Simulation summary

Task: estimate the optB88-vdW//rev-vdW-DF2 result for Ru(dmbd)(CO)3 adsorbed on Ru(0001) precovered with 7.5 O per nm² (1.59 nm² cell, dmbd: 2,3-dimethylbutadiene) (remark: the same calculation in rev-vdW-DF2 missed its lab check on clean surfaces; an adsorbed state may be short-lived).
Answer: energy of adsorption (negative = exothermic) -2.32 eV

As measured, AlB2 (P6/mmm) has a formation enthalpy of -67 kJ/mol (hexagonal).
Task: estimate the r2SCAN+rVV10//rev-vdW-DF2 result for AlB2 (P6/mmm) (remark: not checked against measurements).
Answer: E_form -0.05 eV atom⁻¹